Compound; Symmetry; System; Functional; Electron effective mass m* [mₑ]
ZnGeN2; #14; under uniaxial strain of +1% in the [100] direction; PBE; 0.17
Cd7S5Se2; #119; -; PBEsol; 0.09
Bi2ScAlO6; #123; -; SCAN; 0.17
KGeI3; #160; lattice parameters set to TlGeI3 values; r2SCAN; 0.37